Calculated properties

| Compound | Case | Theory | Remark | Result |
|---|---|---|---|---|
| silicon (amorphous, hydrogenated, 10 at.% H, cell formula H12Si108) | reaction Si-Si + CH3OH → Si-OCH3 + H-Si of one molecule with one Si-Si bond, at one representative 2.38 Å bond, attacked Si coordinated to 4 Si, leaving Si coordinated to 4 Si at 96°, 110° and 131° to that bond | rev-vdW-DF2 on r2SCAN+rVV10 geometries | barely checked against measurements; a learned potential made the glass; other bonds change too; probably about 0.2 eV too low, to judge by coupled cluster on molecules; the highest of 2 saddles | reaction barrier measured from the molecule's most stable state beside the bond 2.66 eV |
| N at the Si site with added H near the SiO2/Si(001) interface, interface structure 2 | located in Si, interface 1 at a distance of 3.1 Å | r2SCAN meta-GGA | one site in one model; not checked against measurements | H binding energy for a Fermi level at the top of the Si valence band, measured from interstitial H lying 7.0 Å into the Si (positive means bound) 1.84 eV; binding energy with respect to the hydrogen interstitial 7.0 Å deep in the silicon (positive when bound) for a Fermi level in the middle of the silicon band gap 2.22 eV; BE vs. interstitial H at depth 7.0 Å in Si (EF at Si CB edge, positive = bound) 2.07 eV |